Calculated properties

formula, case, theory, remark, result
an isolated pair of neutral Cl and Xe atoms, "lowest electronic state found, relative to the separate atoms", scalar-relativistic r2SCAN, not checked against measurements, interaction energy (0.25 Å apart) 9507.2 eV; interaction energy (0.3 Å apart) 6308.8 eV; interaction energy (0.35 Å apart) 4257.2 eV; interaction energy (0.4 Å apart) 2990.4 eV; interaction energy (0.45 Å apart) 2178.4 eV; interaction energy (0.5 Å apart) 1638.0 eV
neutral Be atom interacting with a neutral Ar atom in vacuum, "lowest potential curve found, separated-atom asymptote set to zero", scalar-relativistic r2SCAN, not checked against measurements, interaction energy (1.3 Å apart) 8.654 eV; interaction energy (1.4 Å apart) 5.991 eV; interaction energy (1.5 Å apart) 4.283 eV; interaction energy (1.6 Å apart) 3.170 eV; interaction energy (1.8 Å apart) 1.908 eV; interaction energy (2 Å apart) 1.243 eV
an isolated pair of neutral N atoms, "lowest electronic state found, relative to the separate atoms", scalar-relativistic CCSD(T), not checked against measurements, interaction energy (0.05 Å apart) 10183.5 eV; interaction energy (0.07 Å apart) 6527.0 eV; interaction energy (0.1 Å apart) 3924.9 eV; interaction energy (0.125 Å apart) 2771.0 eV; interaction energy (0.15 Å apart) 2036.6 eV; interaction energy (0.2 Å apart) 1193.9 eV
neutral Cl atom interacting with a neutral Zn atom in vacuum, "lowest potential curve found, separated-atom asymptote set to zero", scalar-relativistic ωB97M-V, not checked against measurements, interaction energy (0.2 Å apart) 9614.5 eV; interaction energy (0.25 Å apart) 5980.7 eV; interaction energy (0.3 Å apart) 3857.3 eV; interaction energy (0.35 Å apart) 2592.8 eV; interaction energy (0.4 Å apart) 1819.3 eV; interaction energy (0.45 Å apart) 1326.9 eV
an isolated pair of neutral Br and Kr atoms, "lowest electronic state found, relative to the separate atoms", scalar-relativistic MP2, not checked against measurements, interaction energy (2 Å apart) 4.686 eV; interaction energy (2.2 Å apart) 2.249 eV; interaction energy (2.4 Å apart) 1.046 eV; interaction energy (2.6 Å apart) 0.467 eV; interaction energy (2.8 Å apart) 0.193 eV; interaction energy (3 Å apart) 0.064 eV
neutral Ge atom interacting with a neutral Br atom in vacuum, "lowest potential curve found, separated-atom asymptote set to zero", scalar-relativistic Hartree-Fock, not checked against measurements, interaction energy (0.6 Å apart) 1017.8 eV; interaction energy (0.7 Å apart) 571.0 eV; interaction energy (0.8 Å apart) 328.5 eV; interaction energy (0.9 Å apart) 200.1 eV; interaction energy (1 Å apart) 127.7 eV; interaction energy (1.1 Å apart) 83.74 eV
neutral Ga atom interacting with a neutral Cs atom in vacuum, "lowest potential curve found, separated-atom asymptote set to zero", scalar-relativistic LDA, not checked against measurements, interaction energy (0.7 Å apart) 801.8 eV; interaction energy (0.8 Å apart) 484.4 eV; interaction energy (0.9 Å apart) 296.5 eV; interaction energy (1 Å apart) 187.5 eV; interaction energy (1.1 Å apart) 122.9 eV; interaction energy (1.2 Å apart) 82.87 eV
neutral Cd atom interacting with a neutral Te atom in vacuum, "lowest potential curve found, separated-atom asymptote set to zero", scalar-relativistic ωB97M-V, not checked against measurements, interaction energy (2.4 Å apart) -0.480 eV; interaction energy (2.6 Å apart) -0.583 eV
neutral Na atom interacting with a neutral Bi atom in vacuum, "lowest potential curve found, separated-atom asymptote set to zero", scalar-relativistic r2SCAN, "not checked against measurements; lacks spin-orbit coupling, which matters here", interaction energy (1.5 Å apart) 16.80 eV; interaction energy (1.6 Å apart) 11.87 eV; interaction energy (1.8 Å apart) 5.869 eV; interaction energy (2 Å apart) 2.723 eV; interaction energy (2.2 Å apart) 0.841 eV; interaction energy (2.4 Å apart) -0.270 eV
neutral Br atom interacting with a neutral Sn atom in vacuum, "lowest potential curve found, separated-atom asymptote set to zero", scalar-relativistic LDA, not checked against measurements, interaction energy (2.2 Å apart) -3.599 eV
an isolated pair of neutral Xe and Re atoms, "lowest electronic state found, relative to the separate atoms", scalar-relativistic r2SCAN, "not checked against measurements; lacks spin-orbit coupling, which matters here", interaction energy (1.2 Å apart) 141.5 eV; interaction energy (1.3 Å apart) 95.06 eV; interaction energy (1.4 Å apart) 64.06 eV; interaction energy (1.5 Å apart) 42.96 eV; interaction energy (1.6 Å apart) 28.98 eV; interaction energy (1.8 Å apart) 13.44 eV
an isolated pair of neutral Mn and Pd atoms, "lowest electronic state found, relative to the separate atoms", scalar-relativistic ωB97M-V, not checked against measurements, interaction energy (2 Å apart) -0.443 eV
neutral Be atom interacting with a neutral Nb atom in vacuum, "lowest potential curve found, separated-atom asymptote set to zero", scalar-relativistic CCSD(T), not checked against measurements, interaction energy (1.4 Å apart) 5.884 eV; interaction energy (1.5 Å apart) 3.847 eV; interaction energy (1.6 Å apart) 2.503 eV; interaction energy (1.8 Å apart) 0.732 eV; interaction energy (2 Å apart) -0.326 eV; interaction energy (2.2 Å apart) -0.838 eV
neutral He atom interacting with a neutral Cs atom in vacuum, "lowest potential curve found, separated-atom asymptote set to zero", scalar-relativistic CCSD(T), "not checked against measurements; less sure, as one determinant describes the pair poorly", interaction energy (0.1 Å apart) 7346.0 eV
neutral O atom interacting with a neutral Hf atom in vacuum, "lowest potential curve found, separated-atom asymptote set to zero", scalar-relativistic r2SCAN, "not checked against measurements; lacks spin-orbit coupling, which matters here", interaction energy (1.4 Å apart) -3.886 eV; interaction energy (1.5 Å apart) -6.676 eV
neutral Mg atom interacting with a neutral Zr atom in vacuum, "lowest potential curve found, separated-atom asymptote set to zero", scalar-relativistic MP2, not checked against measurements, interaction energy (1.2 Å apart) 46.01 eV; interaction energy (1.3 Å apart) 31.60 eV; interaction energy (1.4 Å apart) 21.85 eV; interaction energy (1.5 Å apart) 15.10 eV; interaction energy (1.6 Å apart) 10.66 eV; interaction energy (1.8 Å apart) 5.690 eV
neutral Rb atom interacting with a neutral Nb atom in vacuum, "lowest potential curve found, separated-atom asymptote set to zero", scalar-relativistic ωB97M-V, not checked against measurements, interaction energy (0.7 Å apart) 748.4 eV; interaction energy (0.8 Å apart) 473.7 eV; interaction energy (0.9 Å apart) 307.3 eV; interaction energy (1 Å apart) 201.5 eV; interaction energy (1.1 Å apart) 134.1 eV; interaction energy (1.2 Å apart) 89.55 eV
an isolated pair of neutral Mg and Ni atoms, "lowest electronic state found, relative to the separate atoms", scalar-relativistic PBE0, not checked against measurements, interaction energy (0.15 Å apart) 11280.8 eV; interaction energy (0.2 Å apart) 6446.3 eV; interaction energy (0.25 Å apart) 4109.4 eV; interaction energy (0.3 Å apart) 2705.3 eV; interaction energy (0.35 Å apart) 1817.2 eV; interaction energy (0.4 Å apart) 1260.7 eV
neutral Na atom interacting with a neutral Zn atom in vacuum, "lowest potential curve found, separated-atom asymptote set to zero", scalar-relativistic Hartree-Fock, not checked against measurements, interaction energy (2.8 Å apart) 0.298 eV
neutral Rh atom interacting with a neutral Hf atom in vacuum, "lowest potential curve found, separated-atom asymptote set to zero", scalar-relativistic CCSD(T), "not checked against measurements; lacks spin-orbit coupling, which matters here", interaction energy (1.1 Å apart) 126.9 eV; interaction energy (1.3 Å apart) 43.31 eV; interaction energy (1.4 Å apart) 23.52 eV; interaction energy (1.5 Å apart) 11.32 eV; interaction energy (1.6 Å apart) 3.893 eV; interaction energy (1.8 Å apart) -3.262 eV
neutral Tc atom interacting with a neutral Lu atom in vacuum, "lowest potential curve found, separated-atom asymptote set to zero", scalar-relativistic PBE0, not checked against measurements, interaction energy (0.8 Å apart) 587.5 eV; interaction energy (0.9 Å apart) 344.7 eV; interaction energy (1 Å apart) 204.0 eV; interaction energy (1.1 Å apart) 121.9 eV; interaction energy (1.2 Å apart) 73.01 eV; interaction energy (1.3 Å apart) 43.23 eV
neutral Ne atom interacting with a neutral V atom in vacuum, "lowest potential curve found, separated-atom asymptote set to zero", scalar-relativistic r2SCAN, not checked against measurements, interaction energy (0.125 Å apart) 11302.6 eV; interaction energy (0.15 Å apart) 8219.0 eV; interaction energy (0.2 Å apart) 4707.0 eV; interaction energy (0.25 Å apart) 2931.7 eV; interaction energy (0.3 Å apart) 1963.1 eV; interaction energy (0.35 Å apart) 1389.4 eV
an isolated pair of neutral Li and Ge atoms, "lowest electronic state found, relative to the separate atoms", scalar-relativistic MP2, not checked against measurements, interaction energy (1.3 Å apart) 7.141 eV; interaction energy (1.4 Å apart) 5.019 eV; interaction energy (1.5 Å apart) 3.040 eV; interaction energy (1.6 Å apart) 1.550 eV; interaction energy (1.8 Å apart) -0.330 eV; interaction energy (2 Å apart) -1.256 eV
neutral Pd atom interacting with a neutral Pt atom in vacuum, "lowest potential curve found, separated-atom asymptote set to zero", scalar-relativistic ωB97M-V, not checked against measurements, interaction energy (0.9 Å apart) 432.4 eV; interaction energy (1 Å apart) 264.6 eV